Ru3CoAl6 (space group No. 156), uniaxial strain ε = +1% along [1-100] by DFT (PBE) → calculated Eg 0.0 eV
Co4NiAl5 (space group P4/m), -2.4% biaxial strain in the (001) plane by TPSS → calculated Eg 0.0 eV
ordered Hf0.5Ti0.5S2, nanosheet, in-plane strain: +1%, biaxial by hybrid DFT (HSE06) → calculated Eg 1.4 eV
ordered SnS0.25Se0.375Te0.375 (space group No. 25), same cell size and shape as Pb8S2Se3Te3 by DFT (PBE) → calculated Eg 0.3 eV
AgTlI2 (space group No. 140) by HSE06@PBE → calculated Eg 1.8 eV
Na2HgSn (space group No. 216) by DFT (PBEsol) → calculated Eg 0.0 eV
ordered PbGe1.5Si1.5 (space group No. 8), same cell size and shape as Sn2Ge3Si3 by DFT (PBE) → calculated Eg 0.0 eV
ordered NaCuSe0.5Te0.5 (space group No. 99) by DFT (LDA) → calculated Eg 0.2 eV
L21 Cu2CoSn, under 2 GPa by DFT (PBEsol) → calculated Eg 0.0 eV
ordered Zn0.5Cd0.5Se0.5Te0.5 (space group No. 25) by PBE+D3(BJ) → calculated Eg 0.7 eV
Pr2MgSnO6 (space group No. 123), under 10 GPa by DFT (PBEsol) → calculated Eg 0.0 eV
ScAlBN3 (space group No. 164) by rVV10 → calculated Eg 0.0 eV
ordered AlTa0.5Nb0.5O4 (space group No. 8) by GW (G0W0@PBE) → calculated Eg 5.7 eV
Pd3Ni5Si8 (space group No. 6), (010) in-plane biaxial strain of +3%, no out-of-plane cell relaxation by DFT (PBE) → calculated Eg 0.0 eV
TiNbAlC (space group P-6m2), +3% uniaxial strain along [0001] by WC → calculated Eg 0.0 eV
In2ScAlN4 (space group Cm) by LAK → calculated Eg 1.9 eV
Ge4Se3Te (space group Pm) by HSE06@PBE → calculated Eg 1.0 eV
ZrTa2 (space group I4/mmm), +3% uniaxial strain along [001], other dimensions held by DFT (LDA) → calculated Eg 0.0 eV
GeSe, nanosheet, in-plane strain: +0.75%, biaxial by DFT (PBE) → calculated Eg 0.5 eV
SrSn2As2 (space group No. 166), (0001)-plane biaxial strain: -0.8% by revPBE+D3(BJ) → calculated Eg 0.0 eV
rutile TiO2 (space group No. 136), (110)-plane biaxial strain: -3% by GFN1-xTB (tight binding) → calculated Eg 1.5 eV [experiment: unstrained TiO2 (rutile, P42/mnm): band gap = 3.03 eV]
ordered Mg0.5Cd0.5SO4 (space group No. 38) by PBE0@PBE → calculated Eg 6.5 eV
HgSe (space group No. 225), same cell size and shape as PbSe by HSE03 → calculated Eg 0.0 eV [experiment: unstrained HgSe (F-43m): band gap = 0.0 eV (zero-gap material)]
InGaSTe (space group Pm) by HSE06@PBE → calculated Eg 1.5 eV
LiOsSi2O6 (space group No. 225) by DFT (r2SCAN) → calculated Eg 0.0 eV
Ba2TiSnO6 (space group No. 225), under 8 GPa by GW (G0W0@PBE) → calculated Eg 5.1 eV
ordered Cd0.5Zn0.5O (space group No. 156), under 20 GPa by hybrid DFT (HSE06) → calculated Eg 0.4 eV
Mg3Mn4O7 (space group No. 71), (100)-plane biaxial strain: -2.4% by revTPSS → calculated Eg 0.0 eV
RbH (space group No. 225), same cell size and shape as KH by GW (G0W0@PBE) → calculated Eg 5.0 eV
Pb2BiVO6 (space group P4/mmm) by hybrid DFT (HSE06) (remark: not the ground state) → calculated Eg 0.0 eV
SnTe (space group No. 225), same cell size and shape as GeTe by PW91 → calculated Eg 0.0 eV [experiment: unstrained SnTe (rock-salt, Fm-3m): band gap = 0.3 eV (0 K, direct)]
ZrS2 (space group No. 141) by hybrid DFT (HSE06) → calculated Eg 1.1 eV [experiment: ZrS2 (P-3m1): band gap = 1.68 eV (n-type)]